Simulation summary

## hexagonal HoHSe (P6̄m2)
r2SCAN meta-GGA results
zz component of the H electric-field-gradient tensor in its principal axis system: -0.50 ×10²¹ V/m²
EFG asymmetry (H): 0.00
H NQCC (absolute value): 0.035 MHz
highest NQR transition frequency for H: 0.026 MHz
zz component of the Se electric-field-gradient tensor in its principal axis system: 4.73 ×10²¹ V/m²
EFG asymmetry (Se): 0.00

## triclinic yttrium orthoborate (YBO₃) (P1̄)
r2SCAN meta-GGA results
splitting of the top two valence bands: 0.18 eV

## K4AgCd3F12 (Im-3m)
r2SCAN meta-GGA results
ΔE_hull: 42 meV atom⁻¹
energy of cohesion: 3.50 eV per atom
theoretical density: 4.10 g/cm^3

## Fr2AgF8 (I4/mmm)
r2SCAN meta-GGA results
Bader volume averaged over Fr sites: 40.9 Å^3
Bader volume averaged over Ag sites: 10.7 Å^3
Bader volume averaged over F sites: 15.0 Å^3

## cubic La₂Fe₂O₇ (Fd3̄m)
r2SCAN+U results
ε″ (interband, 0.5 eV): 7.4
ε″ (interband, 0.75 eV): 10
ε″ (interband, 1 eV): 11
ε″ (interband, 1.25 eV): 5.3
ε″ (interband, 1.5 eV): 3.0
ε″ (interband, 2 eV): 2.2

## tetragonal La₂MgIn₂ (P4/mbm)
r2SCAN meta-GGA results
d ln M/d ln V: 0.08
bulk modulus under hydrostatic loading: 46.5 GPa

## orthorhombic ordered Hf₀.₅Zr₀.₅Pd (Pmc2₁)
r2SCAN meta-GGA results
L* value: 77
redness (a*): 0.00
b* coordinate in CIELAB colour space: 8
C*ab: 8

## tetragonal Y₂ScRu₅B₂ (P4/mbm), recoil-free γ-ray resonance absorption by ruthenium-99
r2SCAN meta-GGA results
average isomer shift relative to Ru metal: -0.22 mm/s